Relaxed structures from a DFT study of Al(CH3)3Cl adsorbed on Al/Cu-terminated θ-CuAl2(101)

They can include metastable forms and reference structures, such as a clean host or a free molecule. Learned potentials proposed many of the starting structures, and made any amorphous part.

A slab (Al49C3ClCu24H9), relaxed in rev-vdW-DF2 with the first 30 atoms held:
86
Lattice="12.0884 0 0 -3.0221 11.6434 0 0 0 25" pbc="T T F"
Al 3.979 2.763 6
Al 10.023 2.763 6
Al 0.957 6.644 6
Al 7.001 6.644 6
Al -2.065 10.525 6
Al 3.979 10.525 6
Cu 0 1.254 6.348
Cu 6.044 1.254 6.348
Cu 3.022 5.135 6.348
Cu 9.066 5.135 6.348
Cu 0 9.016 6.348
Cu 6.044 9.016 6.348
Al 0.957 3.626 6.696
Al 7.001 3.626 6.696
Al 3.979 7.507 6.696
Al 10.023 7.507 6.696
Al 0.957 11.388 6.696
Al 7.001 11.388 6.696
Al 2.065 1.235 7.896
Al 8.11 1.235 7.896
Al -0.957 5.116 7.896
Al 5.088 5.116 7.896
Al 2.065 8.997 7.896
Al 8.11 8.997 7.896
Cu 3.022 3.607 8.244
Cu 9.066 3.607 8.244
Cu 0 7.488 8.244
Cu 6.044 7.488 8.244
Cu 3.022 11.369 8.244
Cu 9.066 11.369 8.244
Al 5.064 2.08 8.588
Al 11.125 2.099 8.589
Al 2.041 5.952 8.594
Al 8.087 5.96 8.587
Al -0.998 9.838 8.593
Al 5.074 9.833 8.612
Al 7.004 3.571 9.741
Al 10.044 7.433 9.734
Al 6.989 11.381 9.69
Al 0.977 3.569 9.763
Al 3.982 7.442 9.754
Al 0.96 11.324 9.75
Cu 3.005 2.037 10.143
Cu 9.048 2.062 10.132
Cu 3.003 9.807 10.141
Cu -0.009 5.915 10.154
Cu 6.025 5.934 10.163
Cu 9.026 9.821 10.204
Al 0.949 0.498 10.52
Al 6.986 0.523 10.492
Al 3.965 4.383 10.514
Al 10.056 4.361 10.494
Al 0.989 8.233 10.503
Al 7.01 8.263 10.522
Al 8.079 5.828 11.627
Al -0.954 9.759 11.578
Al 5.028 2.002 11.665
Al 11.061 1.973 11.692
Al 2.032 5.876 11.676
Al 5.037 9.796 11.651
Cu 3.052 0.419 12.031
Cu 9.027 0.472 11.998
Cu 0.035 4.279 12.038
Cu 6.041 4.305 12.015
Cu 9.133 8.114 11.986
Cu 3.056 8.19 12.023
Al 1.668 2.499 12.35
Al 7.704 2.558 12.342
Al 1.685 10.285 12.349
Al 7.707 10.449 12.261
Al -1.34 6.337 12.37
Al 4.719 6.429 12.376
H 6.234 7.74 13.701
Cl 8.523 9.79 14.275
H 4.949 10.659 14.74
C 6.092 7.416 14.752
H 6.68 6.502 14.924
H 5.024 7.211 14.941
C 5.422 10.549 15.73
Al 6.656 9.014 15.835
H 5.92 11.505 15.961
H 4.603 10.43 16.461
H 8.604 7.984 17.199
C 7.787 8.691 17.409
H 8.239 9.619 17.793
H 7.193 8.259 18.232

A slab (Al49C3ClCu24H9), relaxed in rev-vdW-DF2 with the first 30 atoms held:
86
Lattice="12.0884 0 0 -3.0221 11.6434 0 0 0 25" pbc="T T F"
Al 3.979 2.763 6
Al 10.023 2.763 6
Al 0.957 6.644 6
Al 7.001 6.644 6
Al -2.065 10.525 6
Al 3.979 10.525 6
Cu 0 1.254 6.348
Cu 6.044 1.254 6.348
Cu 3.022 5.135 6.348
Cu 9.066 5.135 6.348
Cu 0 9.016 6.348
Cu 6.044 9.016 6.348
Al 0.957 3.626 6.696
Al 7.001 3.626 6.696
Al 3.979 7.507 6.696
Al 10.023 7.507 6.696
Al 0.957 11.388 6.696
Al 7.001 11.388 6.696
Al 2.065 1.235 7.896
Al 8.11 1.235 7.896
Al -0.957 5.116 7.896
Al 5.088 5.116 7.896
Al 2.065 8.997 7.896
Al 8.11 8.997 7.896
Cu 3.022 3.607 8.244
Cu 9.066 3.607 8.244
Cu 0 7.488 8.244
Cu 6.044 7.488 8.244
Cu 3.022 11.369 8.244
Cu 9.066 11.369 8.244
Al 5.093 2.082 8.632
Al 11.091 2.07 8.582
Al 2.034 5.956 8.597
Al 8.098 5.967 8.595
Al -0.975 9.849 8.585
Al 5.055 9.831 8.577
Al 0.967 3.551 9.727
Al 7.019 3.611 9.749
Al 3.971 7.453 9.749
Al 10.033 7.467 9.743
Al 7.021 11.303 9.702
Al 0.968 11.321 9.763
Cu 3.017 2.037 10.146
Cu 6.002 5.946 10.118
Cu 3.002 9.803 10.147
Cu 9.058 9.799 10.144
Cu 9.029 2.05 10.189
Cu -0.043 5.93 10.178
Al 1.004 0.458 10.498
Al 6.997 0.483 10.533
Al 3.945 4.402 10.482
Al 10.003 4.37 10.512
Al 0.949 8.264 10.509
Al 7.014 8.265 10.489
Al 11.128 1.951 11.563
Al 8.009 5.894 11.63
Al 5.036 9.712 11.644
Al 5.031 2.027 11.697
Al 2.001 5.882 11.657
Al -1.012 9.739 11.684
Cu 9.119 0.341 11.932
Cu 3.053 0.422 12.041
Cu 0.022 4.268 11.977
Cu 5.991 4.338 11.971
Cu 3.023 8.183 12.035
Cu 9.094 8.17 12.018
Al 1.678 2.513 12.327
Al 7.709 2.611 12.302
Al 4.674 6.413 12.343
Al 1.654 10.268 12.346
Al -1.465 6.314 12.415
Al 7.729 10.244 12.354
H 9.461 3.395 13.75
C 8.552 2.908 14.153
H 8.735 1.946 14.65
H 7.84 3.571 14.661
H -0.218 2.368 14.918
Cl 10.551 5.756 14.931
C 11.423 2.518 15.913
Al 9.924 3.769 15.86
H 11.112 1.531 16.293
H 0.134 2.888 16.575
H 7.888 4.879 16.993
C 8.663 4.159 17.299
H 8.155 3.245 17.646
H 9.184 4.592 18.168

A slab (Al49C3ClCu24H9), relaxed in rev-vdW-DF2 with the first 30 atoms held:
86
Lattice="12.0884 0 0 -3.0221 11.6434 0 0 0 25" pbc="T T F"
Al 3.979 2.763 6
Al 10.023 2.763 6
Al 0.957 6.644 6
Al 7.001 6.644 6
Al -2.065 10.525 6
Al 3.979 10.525 6
Cu 0 1.254 6.348
Cu 6.044 1.254 6.348
Cu 3.022 5.135 6.348
Cu 9.066 5.135 6.348
Cu 0 9.016 6.348
Cu 6.044 9.016 6.348
Al 0.957 3.626 6.696
Al 7.001 3.626 6.696
Al 3.979 7.507 6.696
Al 10.023 7.507 6.696
Al 0.957 11.388 6.696
Al 7.001 11.388 6.696
Al 2.065 1.235 7.896
Al 8.11 1.235 7.896
Al -0.957 5.116 7.896
Al 5.088 5.116 7.896
Al 2.065 8.997 7.896
Al 8.11 8.997 7.896
Cu 3.022 3.607 8.244
Cu 9.066 3.607 8.244
Cu 0 7.488 8.244
Cu 6.044 7.488 8.244
Cu 3.022 11.369 8.244
Cu 9.066 11.369 8.244
Al 5.071 2.083 8.591
Al 11.124 2.099 8.589
Al 2.043 5.96 8.59
Al 8.098 5.964 8.588
Al -1.009 9.832 8.597
Al 5.071 9.836 8.604
Al 0.971 3.576 9.75
Al 0.96 11.319 9.736
Al 6.987 11.376 9.694
Al 7.012 3.567 9.751
Al 3.984 7.439 9.759
Al 10.037 7.44 9.765
Cu 3.007 2.042 10.142
Cu 9.052 2.052 10.138
Cu 6.026 5.922 10.146
Cu 3.001 9.803 10.144
Cu -0.013 5.917 10.151
Cu 9.013 9.819 10.219
Al 0.945 0.503 10.517
Al 6.997 0.513 10.492
Al 3.975 4.381 10.508
Al 10.061 4.354 10.487
Al 0.979 8.233 10.51
Al 7.006 8.25 10.502
Al 8.082 5.823 11.61
Al -0.962 9.765 11.573
Al 5.04 2.005 11.658
Al 11.062 1.966 11.697
Al 2.011 5.866 11.672
Al 5.021 9.774 11.66
Cu 3.065 0.425 12.007
Cu 9.033 0.459 12.015
Cu 0.029 4.273 12.035
Cu 6.054 4.311 12.03
Cu 9.133 8.114 12.033
Cu 3.043 8.185 12.034
Al 1.663 2.51 12.343
Al 1.68 10.288 12.348
Al 7.649 10.381 12.284
Al 7.71 2.547 12.351
Al -1.342 6.317 12.379
Al 4.677 6.396 12.351
H 1.034 0.297 14.012
Cl 8.08 9.151 14.171
H -0.442 9.101 14.5
C 0.708 0.378 15.067
H 11.82 0.89 15.088
C -0.81 9.028 15.539
H 1.438 1.033 15.572
H -1.043 7.967 15.731
Al -2.354 10.213 15.886
H 0.043 9.29 16.19
H 7.633 10.417 17.396
C 8.605 9.905 17.468
H 8.407 8.836 17.642
H 9.101 10.288 18.377

A slab (Al49C3ClCu24H9), relaxed in rev-vdW-DF2 with the first 30 atoms held:
86
Lattice="12.0884 0 0 -3.0221 11.6434 0 0 0 25" pbc="T T F"
Al 3.979 2.763 6
Al 10.023 2.763 6
Al 0.957 6.644 6
Al 7.001 6.644 6
Al -2.065 10.525 6
Al 3.979 10.525 6
Cu 0 1.254 6.348
Cu 6.044 1.254 6.348
Cu 3.022 5.135 6.348
Cu 9.066 5.135 6.348
Cu 0 9.016 6.348
Cu 6.044 9.016 6.348
Al 0.957 3.626 6.696
Al 7.001 3.626 6.696
Al 3.979 7.507 6.696
Al 10.023 7.507 6.696
Al 0.957 11.388 6.696
Al 7.001 11.388 6.696
Al 2.065 1.235 7.896
Al 8.11 1.235 7.896
Al -0.957 5.116 7.896
Al 5.088 5.116 7.896
Al 2.065 8.997 7.896
Al 8.11 8.997 7.896
Cu 3.022 3.607 8.244
Cu 9.066 3.607 8.244
Cu 0 7.488 8.244
Cu 6.044 7.488 8.244
Cu 3.022 11.369 8.244
Cu 9.066 11.369 8.244
Al 5.055 2.069 8.577
Al 11.114 2.088 8.585
Al 2.07 5.962 8.632
Al 8.069 5.952 8.581
Al -0.989 9.837 8.597
Al 5.075 9.848 8.595
Al 7.021 3.542 9.702
Al 10.034 7.432 9.726
Al 3.996 7.492 9.75
Al 0.949 11.335 9.749
Al 7.009 11.351 9.739
Al 0.968 3.56 9.763
Cu 3.002 2.041 10.147
Cu 9.057 2.038 10.143
Cu -0.005 5.918 10.147
Cu 2.98 9.828 10.118
Cu 6.007 5.932 10.188
Cu 9.022 9.812 10.181
Al 0.949 0.503 10.508
Al 7.012 0.505 10.488
Al 10.071 4.34 10.498
Al 3.974 4.367 10.534
Al 0.924 8.282 10.482
Al 6.981 8.251 10.511
Al 5.035 1.953 11.646
Al 8.106 5.83 11.565
Al 4.987 9.777 11.629
Al 11.075 1.977 11.685
Al 2.012 5.909 11.698
Al -1.019 9.764 11.655
Cu 6.094 4.226 11.934
Cu 3.024 0.421 12.035
Cu 9.09 0.411 12.015
Cu 0.032 4.303 12.042
Cu 9.089 8.147 11.974
Cu 2.971 8.22 11.972
Al 1.654 2.506 12.346
Al -1.345 6.392 12.329
Al 4.697 6.501 12.305
Al 1.652 10.294 12.343
Al 7.728 2.486 12.353
Al 7.603 10.205 12.403
H 6.452 7.305 13.739
C 5.547 6.82 14.153
H 5.731 5.863 14.658
H 4.831 7.486 14.651
Cl 7.582 9.668 14.899
H 8.85 6.266 14.962
C 8.395 6.444 15.95
Al 6.905 7.702 15.851
H 8.075 5.469 16.352
H 9.191 6.827 16.608
H 4.874 8.873 16.926
C 5.635 8.154 17.265
H 5.111 7.259 17.636
H 6.153 8.608 18.124

A slab (Al49C3ClCu24H9), relaxed in rev-vdW-DF2 with the first 30 atoms held:
86
Lattice="12.0884 0 0 -3.0221 11.6434 0 0 0 25" pbc="T T F"
Al 3.979 2.763 6
Al 10.023 2.763 6
Al 0.957 6.644 6
Al 7.001 6.644 6
Al -2.065 10.525 6
Al 3.979 10.525 6
Cu 0 1.254 6.348
Cu 6.044 1.254 6.348
Cu 3.022 5.135 6.348
Cu 9.066 5.135 6.348
Cu 0 9.016 6.348
Cu 6.044 9.016 6.348
Al 0.957 3.626 6.696
Al 7.001 3.626 6.696
Al 3.979 7.507 6.696
Al 10.023 7.507 6.696
Al 0.957 11.388 6.696
Al 7.001 11.388 6.696
Al 2.065 1.235 7.896
Al 8.11 1.235 7.896
Al -0.957 5.116 7.896
Al 5.088 5.116 7.896
Al 2.065 8.997 7.896
Al 8.11 8.997 7.896
Cu 3.022 3.607 8.244
Cu 9.066 3.607 8.244
Cu 0 7.488 8.244
Cu 6.044 7.488 8.244
Cu 3.022 11.369 8.244
Cu 9.066 11.369 8.244
Al 5.064 2.08 8.588
Al 11.124 2.099 8.589
Al 2.041 5.952 8.595
Al 8.086 5.96 8.587
Al -0.998 9.838 8.594
Al 5.074 9.834 8.611
Al 7.004 3.571 9.741
Al 10.044 7.433 9.733
Al 6.989 11.381 9.691
Al 0.977 3.569 9.763
Al 3.982 7.443 9.753
Al 0.959 11.324 9.751
Cu 3.005 2.038 10.143
Cu 9.047 2.062 10.132
Cu 3.001 9.808 10.14
Cu -0.009 5.916 10.154
Cu 6.025 5.934 10.164
Cu 9.026 9.822 10.204
Al 0.949 0.499 10.52
Al 6.984 0.525 10.491
Al 3.965 4.383 10.514
Al 10.057 4.361 10.495
Al 0.986 8.234 10.503
Al 7.009 8.263 10.521
Al 8.079 5.828 11.625
Al -0.956 9.759 11.581
Al 5.036 9.797 11.648
Al 5.027 2.002 11.666
Al 11.06 1.973 11.692
Al 2.032 5.877 11.676
Cu 3.051 0.42 12.031
Cu 9.027 0.471 11.997
Cu 0.035 4.28 12.039
Cu 6.042 4.305 12.014
Cu 9.132 8.114 11.983
Cu 3.054 8.19 12.021
Al 1.669 2.5 12.35
Al 7.704 2.558 12.342
Al 1.684 10.285 12.349
Al 7.704 10.445 12.264
Al -1.34 6.338 12.369
Al 4.721 6.434 12.374
H 6.228 7.743 13.684
Cl 8.501 9.793 14.29
C 6.061 7.417 14.73
H 4.919 10.657 14.725
H 6.633 6.496 14.915
H 4.987 7.233 14.905
C 5.383 10.543 15.719
Al 6.623 9.013 15.824
H 5.875 11.5 15.96
H 4.559 10.414 16.442
H 8.554 7.971 17.204
C 7.736 8.679 17.409
H 8.185 9.603 17.804
H 7.131 8.242 18.222
